DFT results

## tetragonal Pb2ScO3F (P4/nmm)
WC results
calculated direct gap Eg,dir: 2.124 eV